{"compound": "MgAg2SnS4", "space_group": "P-42m", "system": "Cd substituting for Ag, 1 in 8", "method": "HSE06", "substitution energy [eV]": 0.04}
{"compound": "A15 V3Sn", "space_group": "Pm-3n", "system": "Pd substituting for Sn, 1 in 8", "method": "r2SCAN", "substitution energy [eV]": 0.22}
{"compound": "CuKS", "space_group": "Pnma", "system": "substitutional tellurium impurity at the sulfur site (Te_S), 1 of 8 replaced", "method": "MS0", "remark": "doubtful: it includes the strain energy of another functional's geometry", "substitution energy [eV]": 0.89}
{"compound": "In2CoZr6", "space_group": "P-62m", "system": "substitutional scandium impurity at the zirconium site (Sc_Zr) (13-fold site), 1 of 18 replaced", "method": "r2SCAN+SOC", "substitution energy [eV]": -0.16}
{"compound": "cubic mercury telluride", "space_group": "F-43m", "system": "substitutional silicon impurity at the tellurium site (Si_Te), 1 of 27 replaced", "method": "PBEsol", "substitution energy [eV]": 1.58}
{"compound": "AlNb2C MAX phase", "space_group": "P63/mmc", "system": "substitutional arsenic impurity at the niobium site (As_Nb), 1 of 16 replaced", "method": "PBEsol", "substitution energy [eV]": 4.28}
{"compound": "Ga4RhIr2Ba", "space_group": "R-3m", "system": "substitutional platinum impurity at the iridium site (Pt_Ir), 1 of 8 replaced", "method": "rMS-RPBEl", "remark": "doubtful: it includes the strain energy of another functional's geometry", "substitution energy [eV]": -0.76}
{"compound": "Ni2ZrSi2", "space_group": "I4/mmm", "system": "substitutional iridium impurity at the silicon site (Ir_Si), 1 of 10 replaced", "method": "HSE06", "substitution energy [eV]": 2.07}